## the reaction Ta(CH3)3Cl2(g) + Si2Cl6(g) + 11/2 H2(g) → TaSi2(s) + 3 CH4(g) + 8 HCl(g)
r2SCAN+rVV10//rev-vdW-DF2 results
remark: this method missed its lab check, putting depositions too far uphill
reaction energy (electronic): 2.33 eV
reaction free energy at 200 °C with each gas at 1 bar: 0.38 eV
reaction free energy at 300 °C with each gas at 1 bar: -0.07 eV
reaction free energy at 400 °C with each gas at 1 bar: -0.50 eV

## gas-phase dissociation BMe(OMe)2 → B(OMe)2 + CH3
CCSD(T)//ωB97X-D3(BJ) results
remark: not checked against measurements
bond dissociation energy (BDE) at 0 K: 4.51 eV

## gas-phase reaction Zr(MeCp)Et3 → Zr(MeCp)Et2 + Et
ωB97M-V//PBE0-D3(BJ) results
remark: not checked against measurements
bond dissociation enthalpy at 298 K: 262.6 kJ/mol
ΔG_rxn at 298 K and 1 bar: 208 kJ/mol
ΔG_rxn at 500 K and 1 bar: 169 kJ/mol
ΔG_rxn at 700 K and 1 bar: 130 kJ/mol

## a-InZnO (In:Zn = 1:3), O atom (bonded to 1 In and 3 Zn at 1.97 to 2.22 Å), defect-free, quenched sample 1
r2SCAN with semicore states results
remark: such values missed their lab check; a learned potential made the glass
C_Q(¹⁷O): 2.58 MHz

## silanol-terminated SiO2(101) in the α-cristobalite structure, αOH = 4.9 OH/nm² (single silanols only), reaction O-Si(nPr)Cl2* + H2O → O-Si(nPr)Cl(OH)* + HCl (co-reactant's ligand exchange; following O-H* + Si(nPr)Cl3 → O-Si(nPr)Cl2* + HCl; the grafted Si is bonded to one O of the surface), 1.63 nm² cell
r2SCAN+rVV10 results
bond distance of the new Si-O bond in the product state: 1.63 angstrom
bond distance of the new H-O bond in the product state: 0.97 angstrom

## the gas-phase reaction Zn(acac)2 + H2O → Zn(OH)(acac) + Hacac, acac: acetylacetonato
PBE0-D3(BJ) results
remark: not checked against measurements
ΔH(298 K) of reaction: 90.5 kJ/mol
reaction entropy at 298 K and 1 bar: 59 J/(mol K)

## F interstitial in amorphous InGaZnO4 (cooling rate 3 K/ps), charge -1, as a fluoride ion, with F bonded to Zn at 1.89 Å, Ga at 2.09 Å
r²SCAN results
remark: a learned potential made the glass
harmonic wavenumber of the highest localised defect vibration (host immobilised): 445 1/cm
q_Bader of that F: -0.80 e

## Ce-alloyed polar Pca2₁ Hf0.5Zr0.5O2 with Ce on 6.25% of cation sites, clamped to the polar phase's (001) plane at -3% biaxial strain, in its own lowest orientation, one quasi-random Hf15Zr15Ce2O64 cell
HSE06 on r2SCAN+rVV10 geometries results
remark: not checked against measurements
total energy difference with respect to the Pca2_1 ferroelectric film: -64.6 meV per formula unit

## product complex of the gas-phase protolysis IrCp(CO)2 + N2H4 → Ir(NH2NH)(CO)2 + CpH, singlet
ωB97X-D3(BJ) results
length of the Ir–C bond that is cleaved in the reaction: 2.22 angstrom
Mayer bond order of the reaction's scissile Ir–C bond: 1.12
length of the H–N bond that is cleaved in the reaction: 4.71 angstrom
Mayer bond order of the reaction's scissile H–N bond: 0.00
d(Ir–N) for the bond formed by the reaction: 1.98 angstrom
MBO of the Ir–N bond that forms in the reaction: 0.81

## non-crystalline In–Ga–Zn oxide with [In]:[Ga]:[Zn] = 5:1:6, O atom (bonded to 2 In and 2 Zn; 2.90 Å from the defect) at an O vacancy holding two H (charge 0; as two H on metals; the missing O was bonded to 2 In and 1 Ga; nearest metals Ga at 1.8 Å, In at 2.1 Å, Zn at 3.0 Å, In at 3.2 Å and Zn at 3.4 Å)
LAK on r2SCAN geometries results
remark: such values missed their lab check; a learned potential made the glass; includes a lasting rearrangement of the glass
C_Q(¹⁷O): 1.99 MHz

## otherwise clean AlN(11-20), reaction NH2* → NH* + H* (decomposition of an adsorbed fragment; the group's H moves to a surface N atom that is three or more bonds from its site, and its N atom bonds to a surface Al atom that is two bonds from its site) at two bonded surface atoms (Al-NH2 and N-H), 1.07 nm² cell
transition-state theory on r2SCAN+rVV10 results
remark: this method missed its lab check on barriers
log₁₀ k at 1100 °C (barrier crossing, k in s⁻¹): 6.3
log₁₀ k at 1350 °C (barrier crossing, k in s⁻¹): 7.3
log₁₀ k at 1600 °C (barrier crossing, k in s⁻¹): 8.0

## the reaction CH2* → CH* + H* on Ir(111) precovered with 7.8 CH per nm², 1.03 nm² cell
r2SCAN+rVV10//rev-vdW-DF2 results
remark: not checked against measurements
ΔE of reaction with adsorbates at infinite separation: -0.33 eV

## Pt [Fm-3m, No. 225], freestanding (111) thin film (t = 0.23 nm), 1 atomic layer, 300 K, current along [1-21]
GGA-PBEsol results
remark: not checked against measurements
G_ball/W: 7.39 G₀/nm
ballistic electrical conductance divided by cross-section area: 2.53 ×10¹⁵ S/m²
ratio of ballistic conductance per cross-sectional area to that of the bulk: 1.17
electrical conductivity normalized to the bulk value for the same constant relaxation time: 1.75

## β-Ga2O3 [C2/m, No. 12], Cr_Ga center, on the Ga site with 4 O neighbours at a mean 1.84 Å, net spin 0 μB at charge +3 and 1 μB at charge +2
r²SCAN results
remark: a lower electronic state was found; one charge would lose its carrier to a band; the host also self-traps holes; such energies were too low in their lab check
vertical absorption energy for exciting a valence band electron to the defect at charge +3: 0.97 eV

## non-crystalline In–Ga–Zn oxide with [In]:[Ga]:[Zn] = 1:2:1, O atom (neighbours Ga at 1.87 Å (which has 4 O), Ga at 2.03 Å (6 O), Zn at 2.11 Å (4 O), In at 2.28 Å (4 O); 4.24 Å from the defect) at an O vacancy holding one H (charge 0; as H on metal; the missing O was bonded to 1 In and 2 Ga; nearest metals Ga at 1.9 Å, In at 2.6 Å, Ga at 2.7 Å, In at 3.0 Å and In at 3.6 Å)
r²SCAN results
remark: not checked against measurements; a learned potential made the glass; this form is never the stable one in HSE06
contact hyperfine parameter for O-17: -59.5 MHz
¹⁷O hyperfine principal value (smallest in magnitude): -47.0 MHz
intermediate-magnitude principal value of the ¹⁷O hyperfine tensor: -47.1 MHz
¹⁷O HFC tensor principal value of greatest magnitude: -84.2 MHz

## elementary step Al(CH3)I* → AlI* + CH3* on Al3Sc(111) with mixed Al/Sc termination
rev-vdW-DF2 results
remark: this method missed its lab check
Ea from the adsorbed reactant: 1.18 eV